Computed values

Calculations on cotunnite-type CaF2 with DFT-PBE yield a formation energy of -3.88 eV per atom. Experimentally, CaF2 (fluorite, Fm-3m) has a formation enthalpy of -1215 kJ/mol (298 K).
Calculations on the (10-10) facet of MgTe (#186) (11.8 Å thick film) with LAK (remark: doubtful: it includes the strain energy of another functional's geometry) yield a surface energy of 0.48 J/m².
Calculations on the (11-20) surface of LiVOS (R3m) (4.4 Å film) with DFT-PBEsol (remark: doubtful: the cells may differ in a second way, such as a distortion that only some of them made, so their differences needn't come from the stated change) yield a calculated band gap of 0.58 eV.
With DFT-PBEsol, we obtain for the (010) facet of PtPdGe2 (#26) (12.3 Å thick film) a surface energy of 1.87 J/m².